DFT results

With LAK on r2SCAN geometries, we obtain for an O atom (bonded to 2 In and 1 Ga at 1.83 to 2.14 Å) in In-Ga-Zn oxide (amorphous, 2:1:1 metal atomic ratio) (quenched, defect-free, sample ID 4) (remark: such values missed their lab check; a learned potential made the glass) a C_Q (e²qQ/h) of ¹⁷O of 5.87 MHz.